When TiI4 adsorbed on a full inhibitor layer of (dimethylamino)trimethylsilane (bound by SiMe3(NMe2) + H* → SiC3H9* + C2H7N; 2.8 per nm²), less one molecule per cell, on amorphous SiO2 with 4.1×10¹⁴ OH/cm² (A = 1.45 nm², P = 10 Pa) is calculated with transition-state theory on rev-vdW-DF2//r2SCAN+rVV10 (remark: not checked against measurements; one patch of a glass that a learned potential made; the slab has a lower form; with estimated vibrations), the log10 θeq of the intact molecule at 400 °C, neglecting reactions is -10.7.

We ran transition-state theory on rev-vdW-DF2//r2SCAN+rVV10 on tetrakis(dimethylamido)hafnium adsorbed on a full inhibitor layer of 1,3-diisopropylimidazol-2-ylidene (bound by IiPr → IiPr*; 1.3 per nm²) on clean Cu(111) surface (A = 1.48 nm², P = 10 Pa) (remark: not checked against measurements; with estimated vibrations) and found that its log10 θeq of the intact molecule at 250 °C, neglecting reactions is -9.1.

We ran transition-state theory on rev-vdW-DF2//r2SCAN+rVV10 on dicarbonyl(cyclopentadienyl)cobalt adsorbed on a full inhibitor layer of (dimethylamino)trimethylsilane (bound by SiMe3(NMe2) → SiC5H14N* + ½ H2; 2.0 per nm²), less one molecule per cell, on clean Co(0001) surface (A = 1.47 nm², P = 10 Pa) (remark: not checked against measurements; with estimated vibrations) and found that its log10 θeq of the intact molecule at 250 °C, neglecting reactions is 0.0.

We ran transition-state theory on optB88-vdW//r2SCAN+rVV10 on tetrakis(ethylmethylamido)hafnium adsorbed on a full inhibitor layer of ethanol (bound by EtOH + OH* → C2H5O* + H2O; 5.9 per nm²), less one molecule per cell, on amorphous HfO2 with 6.7×10¹⁴ OH/cm² (A = 1.19 nm², P = 10 Pa) (remark: not checked against measurements; crowded by its periodic images; one patch of a glass that a learned potential made; with estimated vibrations) and found that its log10 θeq of the intact molecule at 250 °C, neglecting reactions is -4.8.

We ran transition-state theory on rev-vdW-DF2//r2SCAN+rVV10 on HfCl4 adsorbed on a full inhibitor layer of butanethiol (bound by BuSH → C4H9S* + ½ H2; 6.1 per nm²) on bare W(110) (1.48 nm² cell, gas at 10 Pa) (remark: not checked against measurements; with estimated vibrations) and found that its log10 θeq of the intact molecule at 250 °C, neglecting reactions is -10.7.

When bis(acetylacetonato)dioxomolybdenum adsorbed on clean Ru(0001) surface (A = 1.57 nm², P = 10 Pa) is calculated with transition-state theory on r2SCAN+rVV10 (remark: a bond of the adsorbed molecule is much longer than in the gas), the log10 θeq of the intact molecule at 250 °C, neglecting reactions is 0.0.

When hydridodimethylaluminium adsorbed on a full inhibitor layer of aniline (bound by aniline → C6H6N* + ½ H2; 4.5 per nm²) on TiN(100) (clean surface) (A = 1.78 nm², P = 10 Pa) is calculated with transition-state theory on optB88-vdW//r2SCAN+rVV10 (remark: not checked against measurements; with estimated vibrations), the log10 θeq of the intact molecule at 250 °C, neglecting reactions is -9.4.

We ran transition-state theory on r2SCAN+rVV10 on H2 adsorbed on amorphous WO3 with 4.1 OH per nm² (a model of tungsten's native oxide), carrying the product of O-H* + Ru(acac)2(CO)2 → O-Ru(acac)(CO)2* + Hacac (A = 1.46 nm², P = 10 Pa) (remark: not checked against measurements; one patch of a glass that a learned potential made; the precursor's own reaction is doubtful) and found that its log10 θeq of the intact molecule at 250 °C, neglecting reactions is -8.4.

When bis(ethylcyclopentadienyl)ruthenium adsorbed on a full inhibitor layer of ethanol (bound by EtOH + OH* → C2H5O* + H2O; 3.4 per nm²), less one molecule per cell, on amorphous MoO3 with 4.1 OH per nm² (a model of molybdenum's native oxide) (1.46 nm² cell, gas at 10 Pa) is calculated with transition-state theory on r2SCAN+rVV10 (remark: not checked against measurements; one patch of a glass that a learned potential made; the adsorbed precursor is ionized, so this holds only at about one per cell; with estimated vibrations), the log10 θeq of the intact molecule at 250 °C, neglecting reactions is -3.3.

When H2 adsorbed on Si(100)-(2×1), with one H on each dimer atom, carrying the product of Mo(C6H6)2 → Mo(C6H6)* + C6H6 (A = 1.18 nm², P = 10 Pa) is calculated with transition-state theory on optB88-vdW//r2SCAN+rVV10 (remark: not checked against measurements; a bond of the adsorbed molecule is much longer than in the gas; the precursor's own reaction is doubtful), the log10 θeq of the intact molecule at 250 °C, neglecting reactions is -4.8.

We ran transition-state theory on rev-vdW-DF2//r2SCAN+rVV10 on bis(dimethylamino)dimethylsilane adsorbed on uncovered cubic TaN(100) in a distorted form (A = 1.54 nm², P = 10 Pa) (remark: not checked against measurements; a structure isn't fully relaxed; its electronic state is in doubt; the ideal slab's distortion is peculiar to this cell) and found that its log10 θeq of the intact molecule at 250 °C, neglecting reactions is 0.0.

When H2 adsorbed on amorphous Al2O3 with adsorbed O-Co(CO)2* (OH density 7.2 per nm²) from the reaction of CpCo(CO)2 with O-H* that releases cyclopentadiene (A = 1.11 nm², P = 10 Pa) is calculated with transition-state theory on HSE06-D3(BJ)//r2SCAN+rVV10 (remark: not checked against measurements; one patch of a glass that a learned potential made; the slab has a lower form), the log10 θeq of the intact molecule at 250 °C, neglecting reactions is -7.9.

We ran transition-state theory on rev-vdW-DF2//r2SCAN+rVV10 on tetrakis(ethylmethylamido)hafnium adsorbed on (0001)-oriented wurtzite ZnO with a hydroxyl-terminated surface carrying 5.6 bridged OH groups/nm² (A = 1.08 nm², P = 10 Pa) (remark: not checked against measurements; includes a rearrangement of the surface; the polar slab has an unscreened field) and found that its log10 θeq of the intact molecule at 250 °C, neglecting reactions is 0.0.

When H2 adsorbed on a full inhibitor layer of methanesulfonic acid (bound by MeSO3H → CH3SO3* + ½ H2; 5.9 per nm²) on clean Mo(110) surface (A = 1.54 nm², P = 10 Pa) is calculated with transition-state theory on optB88-vdW//r2SCAN+rVV10 (remark: r2SCAN+rVV10 missed its lab check on layers' densities and losses), the log10 θeq of the intact molecule at 250 °C, neglecting reactions is -9.4.

We ran transition-state theory on HSE06-D3(BJ)//r2SCAN+rVV10 on HfCl4 adsorbed on a full inhibitor layer of octylphosphonic acid (bound by OctPO3H2 + NH2* → PC8H18O3* + NH3; 4.3 per nm²) on a-Si3N4 with 4.3 NH2/nm² and 4.3 NH/nm² (A = 1.16 nm², P = 10 Pa) (remark: not checked against measurements; one patch of a glass that a learned potential made; the slab has a lower form; with estimated vibrations) and found that its log10 θeq of the intact molecule at 250 °C, neglecting reactions is -8.8.

When H2O adsorbed on a full inhibitor layer of butylphosphonic acid (bound by BuPO3H2 → PC4H10O3* + ½ H2; 4.8 per nm²) on clean Pt(111) surface (A = 1.67 nm², P = 10 Pa) is calculated with transition-state theory on optB88-vdW//r2SCAN+rVV10 (remark: r2SCAN+rVV10 missed its lab check on layers' densities and losses), the log10 θeq of the intact molecule at 250 °C, neglecting reactions is -8.4.

We ran transition-state theory on rev-vdW-DF2//r2SCAN+rVV10 on tetrakis(dimethylamido)hafnium adsorbed on a full inhibitor layer of (dimethylamino)trimethylsilane (bound by SiMe3(NMe2) + H* → SiC3H9* + C2H7N; 3.3 per nm²) on Si0.5Ge0.5(100), with OH on each dimer's Si and H on its Ge, on alternate sides of the row (1.22 nm² cell, gas at 10 Pa) (remark: not checked against measurements; one random arrangement of the alloy; with estimated vibrations) and found that its log10 θeq of the intact molecule at 250 °C, neglecting reactions is -11.2.